formula	symmetry	functional	calculated band gap [eV]
Na3LuSnO5	C2/m	r²SCAN	3.24